Computed values

We ran PBEsol on the band of the bend of OH bonded to two Hf (the higher in wavenumber of 2 such; 3 modes per cell) at the reacting site before the step N-H* + HfCl4 → N-HfCl3* + HCl on m-HfO2(001), aminated, with bridging NH2 and bridging OH densities of 3.8 and 3.8 per nm² respectively (1.1 nm² supercell) (remark: not checked against measurements) and found that its infrared intensity I⊥ (per cell, field perpendicular to the surface plane) is 1.2 km/mol.
When the band of the Ir-H stretch of IrH bonded to 9 Ir (2 modes per cell) at the reacting site after the step H2 → H* + H* (H2 dissociates at a bond to H) on bare Ir(111) (1.0 nm² cell) is calculated with PBEsol (remark: not checked against measurements; the product may have lower forms), the infrared intensity I⊥ (per cell, field perpendicular to the surface plane) is 0.0 km/mol.
We ran r2SCAN+rVV10 on the band of the Si-O stretch of O bonded to Hf and Si (mixed with the Hf-O stretch of O bonded to Hf and Si; one mode per cell) at the reacting site before the step O-HfI3* + H → O-HfI2* + HI (earlier: HfI4 binds at O-H and loses I as HI) on OH-terminated α-cristobalite SiO2(101) with 4.9 single Si-OH groups per nm² (1.6 nm² supercell) (remark: not checked against measurements) and found that its infrared intensity I⊥ (per cell, field perpendicular to the surface plane) is 420 km/mol.
When the band of the bend of CH bonded to two C and O (2 modes per cell) at the reacting site after the step AlMe2(OiPr) → AlMe(OiPr)* + Me* on bare Ru(0001) surface (1.0 nm² supercell) is calculated with PBEsol (remark: not checked against measurements; the product may have lower forms), the infrared intensity I⊥ (per cell, field perpendicular to the surface plane) is 2.5 km/mol.
We ran r2SCAN+rVV10 on the band of the Sn-Cl stretch of Cl bonded to Sn (one mode per cell) at the reacting site after the step MoO2Cl2 → MoO2Cl* + Cl* on uncovered rutile SnO2(110) slab (1.3 nm² supercell) (remark: not checked against measurements; the product may have lower forms; less sure, as it couples to atoms that were held) and found that its infrared intensity I⊥ (per cell, field perpendicular to the surface plane) is 19 km/mol.
When the band of the bend of GeH bonded to three Si (2 modes per cell) at the reacting site before the step Si-H* + Hf(NEtMe)4 → Si-Hf(NEtMe)3* + HNEtMe on Si0.5Ge0.5(100)-(2×1), with one H on each dimer atom (1.2 nm² cell) is calculated with rev-vdW-DF2 (remark: not checked against measurements; one random arrangement of the alloy), the infrared intensity I⊥ (per cell, field perpendicular to the surface plane) is 0.3 km/mol.
We ran r2SCAN+rVV10 on the band of the symmetric N-C stretch of CH3 bonded to N (one mode per cell) at the reacting site after the step SiMe3(NMe2) → SiMe3* + NMe2* on bare Cu(111) (0.9 nm² cell) (remark: not checked against measurements; the product may have lower forms) and found that its infrared intensity I⊥ (per cell, field perpendicular to the surface plane) is 11 km/mol.
When the band of the umbrella of CH3 bonded to O (mixed with the antisymmetric deformation of CH3 bonded to O; 2 modes per cell) at the reacting site after the step O-H* + SiPh(OMe)3 → O-SiPh(OMe)2* + MeOH on hydroxylated α-Al2O3(0001) (15.3 bridging OH/nm²) (1.4 nm² supercell) is calculated with rev-vdW-DF2 (remark: not checked against measurements; the product may have lower forms), the infrared intensity I⊥ (per cell, field perpendicular to the surface plane) is 0.7 km/mol.
We ran PBEsol on the band of the antisymmetric Si-C stretch of CH3 bonded to Si (mixed with the rock of CH3 bonded to Si; skeletal bend at Si bonded to two C and two N; the higher in wavenumber of 2 such; one mode per cell) at the reacting site after the step N-H* + SiMe2(NMe2)2 → N-SiMe2(NMe2)* + HNMe2 on β-Si3N4(0001) with surface densities of 6.0 nm⁻² for NH2 and 6.0 nm⁻² for NH (1.5 nm² supercell) (remark: not checked against measurements; the product may have lower forms) and found that its infrared intensity I⊥ (per cell, field perpendicular to the surface plane) is 9.8 km/mol.
When the band of the bend of CH bonded to two C (mixed with the C-C stretch of CH bonded to two C; the 2nd highest in wavenumber of 7 such; one mode per cell) at the reacting site after the step Si-H* + CoCp2 → Si-C5H5* + CoH(C5H5) on H–Si(100)(2×1) with one Si–H bond per dimer atom (1.2 nm² supercell) is calculated with rev-vdW-DF2 (remark: not checked against measurements; the product may have lower forms), the infrared intensity I⊥ (per cell, field perpendicular to the surface plane) is 0.0 km/mol.
When the band of the Hf-Cl stretch of Cl bonded to Hf (one mode per cell) at the reacting site after the step N-H* + HfCl4 → N-HfCl3* + HCl on saturated GaN(10-10) with one Ga–NH2 bond per topmost Ga and one N–H bond per topmost N (1.0 nm² supercell) is calculated with PBEsol (remark: not checked against measurements; the product may have lower forms), the infrared intensity I⊥ (per cell, field perpendicular to the surface plane) is 32 km/mol.
We ran PBEsol on the band of the bend of OH bonded to Ga (the lower in wavenumber of 2 such; 2 modes per cell) at the reacting site after the step O-H* + MoO2Cl2 → O-MoO2Cl* + HCl on saturated GaAs(110) with one Ga–OH bond per topmost Ga and one As–H bond per topmost As (1.4 nm² supercell) (remark: not checked against measurements; the product may have lower forms; rough, from few k-points) and found that its IR band intensity per simulation cell (sum over both field directions parallel to the surface) is 870 km/mol.
We ran PBEsol on the band of the antisymmetric N-C stretch of CH3 bonded to N (mixed with the rock of CH3 bonded to N; one mode per cell) at the reacting site before the step NMe2* → MeN=CH2* + H* (earlier: NMe2 is adsorbed alone) on bare Mo(110) (1.1 nm² cell) (remark: not checked against measurements) and found that its infrared intensity I⊥ (per cell, field perpendicular to the surface plane) is 0.0 km/mol.
We ran PBEsol on the band of the bend of OH bonded to Ga and In (mixed with the Si-O stretch of O bonded to Ga and Si; one mode per cell) at the reacting site after the step O-H* + O-SiH3* → (O)2SiH2* + H2 (earlier: SiH3(NiPr2) binds at O-H and loses NiPr2 as HNiPr2) on amorphous InGaZnO4 surface with 6.9 OH groups per nm² (1.2 nm² supercell) (remark: not checked against measurements; one small patch, and a learned potential made the glass; the product may have lower forms; rough, from few k-points) and found that its IR band intensity per simulation cell (sum over both field directions parallel to the surface) is 14 km/mol.
We ran PBEsol on the band of the Si-O stretch of O bonded to three La and Si (mixed with the symmetric La-O stretch of O bonded to three La and Si; one mode per cell) at the reacting site after the step O-H* + SiMe3(NMe2) → O-SiMe3* + HNMe2 on La2O3(0001) (hexagonal, hydroxylated, 10.0 OH/nm²) (1.2 nm² supercell) (remark: not checked against measurements; one of several forms of this termination; the product may have lower forms; rough, from few k-points) and found that its IR band intensity per simulation cell (sum over both field directions parallel to the surface) is 44 km/mol.
When the band of the Al-O stretch of O bonded to Al and Hf (mixed with the Hf-O stretch of O bonded to Al and Hf; one mode per cell) at the reacting site after the step O-H* + Hf(NMe2)4 → O-Hf(NMe2)3* + HNMe2 on AlN(10-10), with one OH on each top Al and one H on each top N (0.9 nm² cell) is calculated with PBEsol (remark: not checked against measurements; the product may have lower forms), the infrared intensity I⊥ (per cell, field perpendicular to the surface plane) is 170 km/mol.
When the band of the antisymmetric C-H stretch of CH3 bonded to N (the higher in wavenumber of 2 such; 3 modes per cell) at the reacting site after the step C-H* + Hf(NMe2)4 → C-Hf(NMe2)3* + HNMe2 on H-terminated diamond(111) (one H per surface C atom) (0.9 nm² supercell) is calculated with r2SCAN+rVV10 (remark: not checked against measurements; the product may have lower forms), the infrared intensity I⊥ (per cell, field perpendicular to the surface plane) is 10 km/mol.
We ran rev-vdW-DF2 on the band of the bend of SH bonded to Si and Zn (the lower in wavenumber of 2 such; one mode per cell) at the reacting site after the step S-H* + SiMe3(NMe2) → S-SiMe3* + HNMe2 on zinc-blende ZnS(110), with one H2S for each top Zn, a third of them split into SH and H (1.2 nm² cell) (remark: not checked against measurements; the product may have lower forms) and found that its infrared intensity I⊥ (per cell, field perpendicular to the surface plane) is 0.0 km/mol.